Computed values

formula; case; method; remark; result
gas-phase addition Mo((CH3)3CN)2Cl2 + SiH2Cl2 → Mo(SiH2ClNC(CH3)3)((CH3)3CN)Cl3; -; r2SCAN-D4//ωB97X-D3(BJ); not checked against measurements; ΔH of reaction at 298 K -34.2 kJ mol⁻¹
acetylacetone (enol) adsorbed on bare 4H-SiC(11-20); coverage 0.93 per nm², reacted: split into C5H7O2 (on C and Si) and H (on C), 1 O-H bond opened and 1 C-C bond formed; r2SCAN+rVV10; "this method missed its lab check; other products may be lower"; adsorption energy with surface reaction, referenced to the gas-phase molecule (exothermic negative) -5.28 eV
S-decorated O vacancy near the interface of amorphous HfO2 on amorphous SiO2; 0.3 Å into the a-HfO2 from interface 1; hybrid DFT (HSE06); "one site in one model; shallow levels aren't counted; the passivant doesn't stay bonded at the defect; includes a wider rearrangement of the stack; a more oxidized form may be more stable; a charge that is stable in HSE06 wasn't tried in r2SCAN"; "lowest-formation-energy charge state with the Fermi level at the valence band edge of amorphous HfO2 6 e; thermodynamically stable charge state for EF at the a-HfO2 CBM -2 e"
amorphous In-Ga-Zn oxide (In:Ga:Zn = 2:3:1); "Ga atom (neighbours O at 1.81, 1.85 and 1.85 Å; nearest metal In at 2.97 Å; 1.63 Å from the defect) at an O vacancy with one H 2.3 Å away (charge 0; as H on metal; the missing O was bonded to 2 In and 1 Ga; the metals nearest to the vacant site are Ga at 1.6 Å, In at 1.9 Å, In at 3.3 Å, In at 3.4 Å and Ga at 3.6 Å)"; LAK on r2SCAN geometries; "a learned potential made the glass; this form is never the stable one in HSE06"; "atomic s spin population ρs in the PAW sphere 0.051 electrons; on-site p spin magnetisation within the PAW radius 0.076 electrons; d-orbital spin population in the atom's PAW sphere 0.016 electrons"